DFT results

## perovskite BaTiO₃:C (1 C_Ti per 8 f.u.), R3m phase, no external stress
r2SCAN+rVV10 results
remark: not checked against measurements; functionals give different forms of the perovskite cell
average bond length at the Ba sites: 2.837 angstrom
shortest Ba bond length: 2.667 angstrom
Ba-site ECoN: 11.7
maximum displacement of barium atoms from their ideal sites: 0.34 angstrom
average bond length at the Ti sites: 1.924 angstrom
shortest Ti bond length: 1.716 angstrom